DFT results

Task: estimate the r2SCAN meta-GGA result for SrPb3S4 (space group #166).
Answer: formation enthalpy -1.1 eV atom⁻¹